Crystal  Case  Functional  Remark  Electric quadrupole coupling constant C_Q of the O-17 nucleus [MHz]  ηQ
underdense amorphous InGaZnO4 of density 5.53 g/cm³  O atom (bonded to 2 In and 1 Zn at 1.87 to 2.14 Å), defect-free, quenched sample 5  r²SCAN  such values missed their lab check; a learned potential made the glass  3.46  0.89